DFT results

[PBEsol] antipolar orthorhombic (Pbca) HfO2 with Si on 12.5% of the cation sites, with the dopants filling adjacent cation planes in turn, normal to the polar phase's b axis, stress-free, Hf28Si4O64 cell (remark: not checked against measurements; the monoclinic phase is strongly distorted): total energy relative to monoclinic = 129.2 meV per formula unit
[r2SCAN] tetragonal (P42/nmc) ZrO2 with Ti on 37.5% of the cation sites, stress-free, one quasi-random Zr20Ti12O64 cell (remark: the same calculation in r2SCAN+rVV10 missed its lab check; the tetragonal cell is distorted, and is tetragonal only on average): total energy relative to monoclinic = 32.4 meV per formula unit
[HSE06 on r²SCAN+rVV10 geometries] Si-doped antipolar orthorhombic Pbca ZrO2 with 18.8% of the cation sites occupied by Si, fully relaxed, single Zr26Si6O64 SQS (remark: not checked against measurements; the monoclinic phase is strongly distorted; a more distorted form of the stress-free monoclinic phase is lower): total energy relative to monoclinic = 156.1 meV per formula unit
[r2SCAN] tetragonal (P42/nmc) Hf0.5Zr0.5O2 with Ti on 37.5% of the cation sites, stress-free, one quasi-random Ti12Hf10Zr10O64 cell (remark: the same calculation in r2SCAN+rVV10 missed its lab check; the tetragonal cell is distorted, and is tetragonal only on average): total energy relative to monoclinic = 48.4 meV per formula unit
[PBEsol] Sn-doped antipolar orthorhombic Pbca Hf0.5Zr0.5O2 with 37.5% of the cation sites occupied by Sn, fully relaxed, single Sn12Hf10Zr10O64 SQS (remark: not checked against measurements; the monoclinic phase is strongly distorted): total energy relative to monoclinic = 50.0 meV per formula unit
[r2SCAN] orthorhombic antipolar ZrO2 (space group No. 61, Pbca) containing lanthanum on 18.8% of its cation sites and charge-balancing oxygen vacancies on 4.69% of its O sites, fully relaxed, single Zr26La6O61 SQS (remark: not checked against measurements): total energy relative to monoclinic = -7.3 meV per formula unit
[r²SCAN+rVV10] Ti-doped antipolar orthorhombic Pbca HfO2 with 37.5% of the cation sites occupied by Ti, fully relaxed, single Hf20Ti12O64 SQS (remark: not checked against measurements): total energy relative to monoclinic = 64.4 meV per formula unit